harmonic transition-state theory on RPBE//rev-vdW-DF2 gives the reaction Mo((CH3)3CN)2(N(CH3)2)2* → Mo((CH3)3CN)2(CH3NCH2)(N(CH3)2)* + H* on Si-terminated hexagonal MoSi2(10-11) (remark: further bonds break past the saddle) a log10 of the backward rate constant in s⁻¹ (300 °C, per site at unit coverages) of -1.4 and a log10 of the reaction probability per collision from the gas (300 °C) of -30.0.
harmonic transition-state theory on RPBE//rev-vdW-DF2 gives RuO4(ads) → RuO3(ads) + O(ads) on Ru(0001) at a CO precoverage of 7.9 nm⁻² (A = 1.02 nm²) a log10 of the backward rate constant in s⁻¹ (300 °C, per site at unit coverages) of 6.2 and a log10 of the reaction probability per collision from the gas (300 °C, if the layer doesn't block it) of -1.5.
harmonic transition-state theory on RPBE//rev-vdW-DF2 predicts that the surface reaction Al(CH3)3Cl* + TiCl3* → Al(CH3)2Cl* + Ti(CH3)Cl3* on the Al-terminated γ-TiAl(110) surface (remark: the saddle is only one stage's, and another may be higher; DFT didn't follow the whole path) has a log10 of the backward rate constant in s⁻¹ (300 °C, per site at unit coverages) of 7.1.
harmonic transition-state theory on r2SCAN+rVV10//rev-vdW-DF2 gives N2* ⟶ 2 N* on TaSi2(10-12) with Si termination (remark: the same calculation in rev-vdW-DF2 missed its lab check on barriers; the surface itself rearranges) a log10 of the backward rate constant in s⁻¹ (300 °C, per site at unit coverages) of -18.0.
harmonic transition-state theory on optB88-vdW//rev-vdW-DF2 predicts that the reaction cyclo[CH(SiH2)CHCHCHCH]* → (Cp)* + SiH2* on Si-terminated C54-TiSi2(111) (remark: the same calculation in rev-vdW-DF2 missed its lab check on barriers; the surface itself rearranges) has a log10 of the backward rate constant in s⁻¹ (300 °C, per site at unit coverages) of 5.3.
harmonic transition-state theory on optB88-vdW//rev-vdW-DF2 gives CH3C(CH2)N* dissociation to CH2C(CH2)N* + H* on the NiSi(111) surface exposing both Ni and Si (remark: the same calculation in rev-vdW-DF2 missed its lab check on barriers; the surface itself rearranges) a log10 of the backward rate constant in s⁻¹ (300 °C, per site at unit coverages) of 1.1.
harmonic transition-state theory on RPBE//rev-vdW-DF2 gives the reaction Rh(cyclo[CH2CHCHCHCHCH])(EtCp)* → Rh(EtCp)* + cyclo[CH2CHCHCHCHCH]* on Rh(211) a log10 of the backward rate constant in s⁻¹ (300 °C, per site at unit coverages) of 6.2.
harmonic transition-state theory on r2SCAN+rVV10//rev-vdW-DF2 gives the decomposition of the NO adsorbate to N and O adatoms on silicon-terminated NiSi2(111) (remark: the same calculation in rev-vdW-DF2 missed its lab check on barriers) a log10 of the backward rate constant in s⁻¹ (300 °C, per site at unit coverages) of -2.1.
harmonic transition-state theory on optB88-vdW//rev-vdW-DF2 predicts that the formation of 2 H* from surface-bound H2 on the (110) facet of Mo with (CH3)3CN already adsorbed at an areal density of 1.7 nm⁻² (A = 1.75 nm²) (remark: the same calculation in rev-vdW-DF2 missed its lab check on clean surfaces' barriers) has a log10 of the backward rate constant in s⁻¹ (300 °C, per site at unit coverages) of 4.0 and a log10 of the reaction probability per collision from the gas (300 °C, if the layer doesn't block it) of 0.0.
harmonic transition-state theory on optB88-vdW//rev-vdW-DF2 gives the reaction Ir(C2H4)2(Cp)* → Ir(cyclo[CCHCHCHCH])(C2H4)2* + H* on Si-terminated IrSi(011) (axes b < a < c) (remark: the same calculation in rev-vdW-DF2 missed its lab check on barriers) a log10 of the backward rate constant in s⁻¹ (300 °C, per site at unit coverages) of -4.0 and a log10 of the reaction probability per collision from the gas (300 °C) of -0.8.
harmonic transition-state theory on optB88-vdW//rev-vdW-DF2 gives the reaction Al(CH3)2ClI* + Cu* → Al(CH3)ClI* + Cu(CH3)* on Al-terminated θ-CuAl2(001) (remark: the same calculation in rev-vdW-DF2 missed its lab check on barriers; the path may rise further; a lower minimum than the products' lies just after the saddle; only an estimate, as no saddle converged) a log10 of the backward rate constant in s⁻¹ (300 °C, per site at unit coverages) of 6.3.
harmonic transition-state theory on RPBE//rev-vdW-DF2 gives the conversion of (acac)Al(CH3CH(CH2)CH3)2* to (acac)Al(CH3CH(CH2)CH3)* plus CH3CH(CH2)CH3* on CoAl(110) terminated by both Al and Co atoms (acac: acetylacetonate) (remark: the program warned about an electronic state; an earlier saddle may be higher) a log10 of the backward rate constant in s⁻¹ (300 °C, per site at unit coverages) of -3.6 and a log10 of the reaction probability per collision from the gas (300 °C) of -24.6.
harmonic transition-state theory on RPBE//rev-vdW-DF2 gives cyclo[CCHCHCHCH](ad) → CHCHCHCHC(ad) on PtSi(011) (Si-terminated, axes b < a < c) (remark: the surface itself rearranges) a log10 of the backward rate constant in s⁻¹ (300 °C) of -0.2.
harmonic transition-state theory on rev-vdW-DF2 predicts that bond scission in Mo(NH)Cl3* to give MoCl3* and NH* on a β-Mo2N(001) slab terminated by Mo and N atoms (remark: this method missed its lab check on barriers; a much lower path may exist) has a log10 of the backward rate constant in s⁻¹ (300 °C, per site at unit coverages) of 3.9.
harmonic transition-state theory on RPBE//rev-vdW-DF2 gives the elementary step Nb(CH3)3Cl2(ads) + H(ads) → Nb(CH3)2Cl2(ads) + CH4(ads) on the Si-terminated (10-12) surface of NbSi2 (remark: the surface itself rearranges) a log10 of the backward rate constant in s⁻¹ (300 °C, per site at unit coverages) of -10.0.
harmonic transition-state theory on r2SCAN+rVV10//rev-vdW-DF2 gives the Cl-transfer step from adsorbed Zn(C2H5)Cl to the Ir(111) surface, Zn(C2H5)Cl* → Zn(C2H5)* + Cl* (remark: the same calculation in rev-vdW-DF2 missed its lab check on barriers) a log10 of the backward rate constant in s⁻¹ (300 °C, per site at unit coverages) of 10.0 and a log10 of the reaction probability per collision from the gas (300 °C) of 0.0.
harmonic transition-state theory on rev-vdW-DF2 predicts that the reaction W((CH3)3CN)* + O* → W(CH3C(CH2)(CH3)N)* + OH* on W(110) (remark: this method missed its lab check on barriers; the barrier may be far too high, as the path may not begin at the reactant's lowest pose) has a log10 of the backward rate constant in s⁻¹ (300 °C, per site at unit coverages) of 4.4.
harmonic transition-state theory on r2SCAN+rVV10//rev-vdW-DF2 predicts that splitting of chemisorbed SiBr3I into adsorbed SiBr3 and an iodine adatom on Si-terminated WSi2(112) with the tetragonal structure (remark: the same calculation in rev-vdW-DF2 missed its lab check on barriers) has a log10 of the backward rate constant in s⁻¹ (300 °C, per site at unit coverages) of -3.0 and a log10 of the reaction probability per collision from the gas (300 °C) of 0.0.
harmonic transition-state theory on RPBE//rev-vdW-DF2 predicts that the reaction CNH2* → NH2* + C* on Co/Si-terminated CoSi(100) (remark: the surface itself rearranges) has a log10 of the backward rate constant in s⁻¹ (300 °C, per site at unit coverages) of 2.6.
harmonic transition-state theory on RPBE//rev-vdW-DF2 gives surface decomposition of SiCl3CH2CHCH2* to SiCl2CH2CHCH2* + Cl* on the Si termination of CoSi2(111) a log10 of the backward rate constant in s⁻¹ (300 °C, per site at unit coverages) of -3.1 and a log10 of the reaction probability per collision from the gas (300 °C) of -23.4.